DFT results

We ran PBEsol on interstitial H in 4H-SiC (P63mc) (4H polytype, charge +1) (remark: rough, as it relaxed to another structure than r2SCAN's; that move may be an artifact of one k-point; rough, as its distortion may be an artifact of one k-point) and found that its shortest H–C interatomic distance is 1.14 Å, its H–Si distance to the 2 nearest Si neighbors is 1.88 Å, its H–C distance (2nd to 3rd nearest C atoms) is 2.14 Å, its H–Si distance (3rd nearest Si atom) is 2.18 Å and its interatomic distance r(H–C) to the 4th closest C atom is 2.44 Å.